{"formula": "VWFe6", "sg": "Amm2", "xc": "OFR2", "energy of formation [eV per atom]": 0.09}